Simulation summary

[r2SCAN+rVV10] orthorhombic Pb3Sn2Se5 [Immm], (001) surface plane, film 10.7 angstroms in thickness: surface energy = 0.6 J/m²
[HSE06] MnIr2Al3 [P4/mmm], (101) surface, 11.2 Å film (remark: doubtful: it includes the strain energy of another functional's geometry): surface energy = 2.3 J/m²
[rSCAN] Ca2NBr [R-3m], (11-20) surface, 7.3 Å film (remark: doubtful: it includes the strain energy of another functional's geometry): surface energy = 0.9 J/m²
[HISS] tetragonal FeCoPtNi [I-4m2], (100) surface plane, film 7.3 angstroms in thickness (remark: doubtful: it includes the strain energy of another functional's geometry): surface energy = 1.4 J/m²
[r2SCAN] tetragonal VAu3 [P4/nmm], (100) surface plane, film 9.3 angstroms in thickness: surface energy = 1.2 J/m²
[PET-OMat-S (machine-learned potential)] monoclinic HfTaNiSi2 [C2/m], (010) surface plane, film 3.8 angstroms in thickness: surface energy = 2.3 J/m²
[r2SCAN] monoclinic InGa2BAs4 [Cm], (010) surface plane, film 7.8 angstroms in thickness: surface energy = 0.5 J/m²
[LDA] orthorhombic lithium zirconate [Cmmm], (010) surface plane, film 19.0 angstroms in thickness (remark: doubtful: it includes the strain energy of another functional's geometry): surface energy = 0.7 J/m²
[vdW-DF3-opt1] Ru2PtNiAl4 [P4/mmm], (110) surface, 10.6 Å film (remark: doubtful: it includes the strain energy of another functional's geometry): surface energy = 2.1 J/m²
[r2SCAN] rhombohedral Ta5Nb2Ni6 [R-3m], (10-11) surface plane, film 4.2 angstroms in thickness: surface energy = 2.8 J/m²
[MACE-MPA-0+D3(BJ) (machine-learned potential)] orthorhombic InGaAl3P5 [Imm2], (100) surface plane, film 7.8 angstroms in thickness: surface energy = 1.0 J/m²
[PET-OMAD-S+D3(BJ) (machine-learned potential)] monoclinic Cu2ZrSSeTe [C2/m], (001) surface plane, film 21.1 angstroms in thickness: surface energy = 0.8 J/m²
[r2SCAN] Ti5ZnSb2 [I4/mcm], (101) surface, 9.2 Å film: surface energy = 1.6 J/m²
[vdW-DF] rhombohedral Zr3NbC2N2 [R-3m], (11-20) surface plane, film 6.4 angstroms in thickness (remark: doubtful: it includes the strain energy of another functional's geometry): surface energy = 2.9 J/m²
[mBEEF] rhombohedral Pd2AuBi4 [R-3m], (10-11) surface plane, film 11.8 angstroms in thickness (remark: doubtful: it includes the strain energy of another functional's geometry): surface energy = 0.5 J/m²
[LDA] orthorhombic MoPd5 [Cmmm], (010) surface plane, film 17.4 angstroms in thickness (remark: doubtful: it includes the strain energy of another functional's geometry): surface energy = 1.9 J/m²